Calculated properties

With DD-r²SCANH, we obtain for Se substituting for Ge in chalcopyrite ZnGeP2 [I-42d] (25% Se) a calculated width of the largest electronic gap close to EF of 0.314 eV and a calculated E_gap (HOMO-LUMO) of 0.314 eV. Experiment gives undoped ZnGeP2 (chalcopyrite, I-42d) a band gap of 2.1 eV.